Within SevenNet-l3i5 (machine-learned potential), Zr4CrN5 (I4/m) is found to have a shear modulus (Hill average) of 92.18 GPa, a Young's modulus (Hill average) of 241.5 GPa, an elastic constant C11 of 329.4 GPa, an elastic constant C12 of 152.2 GPa, an elastic constant C13 of 128.7 GPa and an elastic constant C33 of 435.2 GPa. Within EAM (force field), TiCuAl2 (P4/mmm) (remark: doubtful: it relaxed to a cell whose proportions differ from the given one's by over 8%) is found to have a shear modulus (Hill average) of 35.59 GPa, a Young's modulus (Hill average) of 92.72 GPa, an elastic constant C11 of 110.8 GPa, an elastic constant C12 of 75.01 GPa, an elastic constant C13 of 59.97 GPa and an elastic constant C33 of 98.65 GPa. monoclinic ordered AlP0.875As0.125 (Cm, monoclinic) was studied in PET-OMAD-S (machine-learned potential), where its shear modulus (Hill average) equals 36.24 GPa, its Young's modulus (Hill average) equals 93.18 GPa, its Poisson's ratio (Hill average) equals 0.286, its Vickers hardness (empirical estimate) equals 5.472 GPa, its longitudinal speed of sound in a polycrystal equals 6.991 km/s and its transverse speed of sound in a polycrystal equals 3.829 km/s. Within MACE-MPA-0 (machine-learned potential), monoclinic ordered Zn0.25Hg0.75Te (Cm, monoclinic) is found to have a shear modulus (Hill average) of 14.36 GPa, a Young's modulus (Hill average) of 37.95 GPa, a Poisson's ratio (Hill average) of 0.321, a longitudinal speed of sound in a polycrystal of 2.797 km/s, a transverse speed of sound in a polycrystal of 1.436 km/s and an elastic Debye temperature of 146.3 K.